hybrid DFT (HSE06) run on NaSnI3 [#62] finished: calculated band gap = 1.76 eV
an independent-particle absorption spectrum (r²SCAN, shifted to G0W0's gap) run on CsGa4O(OH)3F8 [#8], gap: G0W0, wavelength: 589, thickness: 500 finished: calculated height of the onset of absorption above the band gap = 0.54 eV, refractive index at 589 nm = 1.46, birefringence at 589 nm = 0.016
r²SCAN, against HSE06's band edges run on MgCdBe2S4 [Pc], P on S's site finished: defect's donor level, below the conduction-band bottom = 2.99 eV, defect's acceptor level, above the valence-band top = 1.46 eV, defect's deepest level, from the nearer band edge = 1.46 eV, peak energy of the acceptor's emission = 2.19 eV, defect's classical barrier to capture = 2.33 eV
DFT (r2SCAN) run on TaNi2Ru(100) surface [#40], no spin finished: work function = 4.86 eV
DFT (r2SCAN) run on La2Pt5Bi3(101) surface [#72] finished: work function = 4.00 eV
DFT (r2SCAN) run on BeGa2GeN4 [#31] finished: bulk modulus = 200 GPa
the study of doping limits (r²SCAN, against HSE06's band edges) run on Li2Mg3Ge2Se8 [#11] finished: n-type doping limit below the conduction-band bottom = 1.67 eV
DFT (PBEsol) run on BiZn2Ta3O12 [#113], compare: mixture finished: volume in PBEsol = 11.80 Å³ per atom, formation energy in PBEsol = -2.169 eV per atom
DFT (r2SCAN) run on Zr4SnC3 [#194] finished: shear modulus = 119 GPa, Young's modulus = 289 GPa
DFT (r2SCAN) run on Co2Pt3Ge3 [Pbam] finished: shear modulus = 37 GPa, Young's modulus = 104 GPa
r²SCAN+U run on NaCuO2 [#58] finished: formation energy = -1.11 eV/atom
G₀W₀@r²SCAN run on ZnGa2TeS3 [#1], start: r²SCAN finished: least direct gap by G0W0 from r2SCAN = 3.02 eV, excess of the least direct gap over the band gap by G0W0 from r2SCAN = 0.00 eV
hybrid DFT (HSE06) run on Zn3(BO3)2 [Pnnm] finished: calculated least direct gap = 4.80 eV
HSE06+D3 run on Ba8Sb2Se5 [#139] finished: volume = 39.6 Å³/atom
DFT (r2SCAN) run on Mg2Hf4N [P-3m1] finished: volume = 19.5 Å³/atom
DFT (r2SCAN) run on Ni6Pd5Ge6 [#38] finished: density = 9.31 g/cm³, energy above competing phases = 72 meV/atom, cohesive energy = 4.56 eV/atom, states at Fermi level = 0.27 per eV per atom
DFT (r2SCAN) run on YHf2Ir2(102) surface [#139] finished: surface energy = 1.77 J/m2
DFT (r2SCAN) run on Ti6TlB11 [Cmmm] finished: formation energy = -1.00 eV/atom
hybrid DFT (HSE06) run on Be3ReO2(OH)N2 [#6] finished: calculated least direct gap = 3.09 eV
r²SCAN+U run on Ba3Mo2O9 [#194] finished: density = 5.69 g/cm³, energy above competing phases = 75 meV/atom
DFT (r2SCAN) run on Os2SnSi3 [#20] finished: volume = 15.8 Å³/atom
hybrid DFT (HSE06) run on KNpO4 [#65] finished: calculated band gap = 2.89 eV
DFT (r2SCAN) run on BaPtGaO [P4/nmm] finished: formation energy = -1.71 eV/atom
DFT (r2SCAN) run on CsPd2P4(211) surface [#139] finished: surface energy = 0.37 J/m2
DFT (r2SCAN) run on NaSrInO3(131) surface [#12] finished: ionization energy = 4.51 eV
DFT (r2SCAN) run on Sc2NiRu(331) surface [#225] finished: work function = 3.70 eV
r²SCAN+D4 run on FrAl2SbTe2 [#115] finished: bulk modulus = 33 GPa
DFT (r2SCAN) run on Fe15Cu5Al9 [#65] finished: formation energy = -0.14 eV/atom
DFT (r2SCAN) run on LaI [#187] finished: shear modulus = 27 GPa, Young's modulus = 67 GPa
r²SCAN+rVV10 run on Ti6N7 [#164] finished: calculated band gap = 0.00 eV
r²SCAN+rVV10 run on Al4AsP3(11-20) surface [#186] finished: surface energy = 1.02 J/m2
DFT (r2SCAN) run on CuTiTaO5 [C2/m] finished: net magnetic moment = 0.00 μB/atom